Calculated properties

When the band of the antisymmetric Al-C stretch of CH3 bonded to two Al (mixed with the symmetric Al-C stretch of CH3 bonded to Al; one mode per cell) at the reacting site after the step O-SiMe3* + Al2Me6 → O-Al2Me5* + SiMe4 (earlier: SiMe3(NMe2) binds at O-H and loses NMe2 as HNMe2) on α-cristobalite SiO2(101) surface with 4.9 single silanol groups per nm² (simulation cell of 1.6 nm²) is calculated with r²SCAN+rVV10 (remark: such values missed their lab check in r2SCAN+rVV10; the product may have lower forms), the harmonic wavenumber is 526 cm-1 and the harmonic wavenumber with D in place of H is 478 cm-1.
We ran r²SCAN+rVV10 on the band of the rock of GeH3 bonded to Ge (2 modes per cell) at the reacting site after the step GeH4(g) → GeH3* + H* (at the two atoms of one dimer (bare Ge and bare Ge)) on clean Ge(001)-2×1 (2.6 nm² cell) (remark: not checked against measurements; the product may have lower forms) and found that its infrared intensity (per cell, field normal to the surface) is 0.8 km/mol.